Simulation summary

Rb2BiSbAl2O7 (P3m1) | LDA | directional harmonic mean hole mass ⟨1/m_h*⟩⁻¹: 1.706 m0
ordered Cs0.25Rb0.75H (#221) | PBE | directional harmonic mean hole mass ⟨1/m_h*⟩⁻¹: 0.749 m0
ordered In0.25Al0.75P (#8) | PBEsol | directional harmonic mean hole mass ⟨1/m_h*⟩⁻¹: 0.376 m0
platinum disulphide (#164), isolated sheet, 4 layers thick | PBE+D3(BJ) | directional harmonic mean hole mass ⟨1/m_h*⟩⁻¹: 9.193 m0
ordered Mg0.5Zn0.5GeO2 (#6) | MS2 | directional harmonic mean hole mass ⟨1/m_h*⟩⁻¹: 3.904 m0
Li2GeWO6 (#148) | revPBE | directional harmonic mean hole mass ⟨1/m_h*⟩⁻¹: 2.268 m0
ordered Cd0.5Mg0.5Se0.375Te0.625 (#6) | PBEsol | directional harmonic mean hole mass ⟨1/m_h*⟩⁻¹: 0.344 m0
ordered Sn0.2Si0.6Ge0.2C (#20) | r²SCAN (remark: doubtful) | directional harmonic mean hole mass ⟨1/m_h*⟩⁻¹: 0.488 m0